DFT results

SiH4* → SiH3* + H* on tetragonal MoSi2(112), Si-terminated, 9.7 CO nm⁻² precoverage, supercell area of 1.24 nm² / harmonic transition-state theory on RPBE//rev-vdW-DF2 (remark: the layer has a lower arrangement that the search missed; the surface itself rearranges; may include a further rebuilding of the surface) / log10 of the reaction probability per collision from the gas (300 °C, if the layer doesn't block it) -30.4
reaction Rh(C2H4)2(acac)* → Rh(C2H4)(acac)* + C2H4* on Rh(111) precovered with 5.7 NH per nm², 1.57 nm² cell, acac: acetylacetonate / harmonic transition-state theory on RPBE//rev-vdW-DF2 (remark: the barrier may be far too high, as the path may not begin at the reactant's lowest pose; any barrier to entering the layer is left out; DFT didn't follow the whole path; may be too fast, as any rise to the separated fragments isn't counted) / log10 of the reaction probability per collision from the gas (300 °C, if the layer doesn't block it) -33.7
reaction Ir(MeCp)(chd)* → Ir(cyclo[CH2CHCHCHCHCH])(MeCp)* + H* on Ir(211) precovered with 7.7 NH per nm², 1.82 nm² cell, chd: 1,3-cyclohexadiene / harmonic transition-state theory on optB88-vdW//rev-vdW-DF2 (remark: the same calculation in rev-vdW-DF2 missed its lab check on clean surfaces' barriers; the barrier may be far too high, as the path may not begin at the reactant's lowest pose; the barrier may be too low, as DFT didn't follow the whole path; DFT didn't follow the whole path; may be too fast, as any rise to the separated fragments isn't counted) / log10 of the reaction probability per collision from the gas (300 °C, if the layer doesn't block it) -2.8
the reaction CH3CH2OH* → CH3CH2O* + H* on Mo(110) precovered with 1.7 C6H6 per nm², 1.75 nm² cell / harmonic transition-state theory on rev-vdW-DF2 (remark: this method missed its lab check on clean surfaces' barriers; any barrier to entering the layer is left out) / log10 of the reaction probability per collision from the gas (300 °C, if the layer doesn't block it) 0.0
surface reaction HCHO(ad) → CH2(ad) + O(ad) on ethylbenzene-modified Ru(0001) (1.3 molecules nm⁻²), 1.59 nm² cell, PhEt: ethylbenzene / harmonic transition-state theory on RPBE//rev-vdW-DF2 (remark: any barrier to entering the layer is left out) / log10 of the reaction probability per collision from the gas (300 °C, if the layer doesn't block it) -7.1
SiH3N(CH3)2(a) → SiH2N(CH3)2(a) + H(a) on Si-terminated t-WSi2(112) predosed to a coverage of 18.5 W atoms/nm², supercell area of 1.24 nm² / harmonic transition-state theory on optB88-vdW//rev-vdW-DF2 (remark: the same calculation in rev-vdW-DF2 missed its lab check on clean surfaces' barriers; the saddle has no imaginary mode on a rigid slab; the layer is metastable; may be too fast, as any rise to the separated fragments isn't counted) / log10 of the reaction probability per collision from the gas (300 °C) 0.0
the reaction AlH(CH3)2* → AlH(CH3)* + CH3* on Al-terminated RuAl(100) precovered with 3.1 (Cp) per nm², 1.61 nm² cell / harmonic transition-state theory on RPBE//rev-vdW-DF2 (remark: any barrier to entering the layer is left out; no saddle, and the path may rise further) / log10 of the reaction probability per collision from the gas (300 °C, if the layer doesn't block it) -15.6
Al(C2H5)3* → Al(C2H5)2* + C2H5* on the (110) face of RhAl, Al/Rh-terminated, with 3.0 PF3 nm⁻² preadsorbed, supercell area of 1.01 nm² / harmonic transition-state theory on optB88-vdW//rev-vdW-DF2 (remark: the same calculation in rev-vdW-DF2 missed its lab check on clean surfaces' barriers; the layer rearranges into a higher form than its reference, and a lower one may exist; may be too fast, as any rise to the separated fragments isn't counted) / log10 of the reaction probability per collision from the gas (300 °C, if the layer doesn't block it) -0.6
SiH2Cl2(ads) → SiHCl2(ads) + H(ads) on Mo3Si(110) (Si termination, I precoverage 5.9 nm⁻²), supercell area of 1.35 nm² / harmonic transition-state theory on optB88-vdW//rev-vdW-DF2 (remark: the same calculation in rev-vdW-DF2 missed its lab check on clean surfaces' barriers; any barrier to entering the layer is left out) / log10 of the reaction probability per collision from the gas (300 °C, if the layer doesn't block it) -11.1
reaction Si3H8* → SiH3SiH2SiH2* + H* on Ni-terminated δ-Ni2Si(100) (axes b < a < c) precovered with 5.7 Cl per nm², supercell area of 1.05 nm² / harmonic transition-state theory on optB88-vdW//rev-vdW-DF2 (remark: the same calculation in rev-vdW-DF2 missed its lab check on clean surfaces' barriers) / log10 of the reaction probability per collision from the gas (300 °C, if the layer doesn't block it) 0.0
reaction Al(C2H5)3* → Al(C2H5)2* + C2H5* on Al/Sc-terminated Al3Sc(111) precovered with 2.5 (Cp) per nm², supercell area of 2.03 nm² / harmonic transition-state theory on RPBE//rev-vdW-DF2 (remark: any barrier to entering the layer is left out; may be too fast, as any rise to the separated fragments isn't counted) / log10 of the reaction probability per collision from the gas (300 °C, if the layer doesn't block it) -19.2
the reaction SiHCl3* → SiCl3* + H* on Co/Si-terminated CoSi(100) precovered with 3.4 CH2CHCH2 per nm², 1.17 nm² cell / harmonic transition-state theory on RPBE//rev-vdW-DF2 (remark: the layer rearranges into a higher form than its reference, and a lower one may exist; may be too fast, as any rise to the separated fragments isn't counted) / log10 of the reaction probability per collision from the gas (300 °C, if the layer doesn't block it) -14.7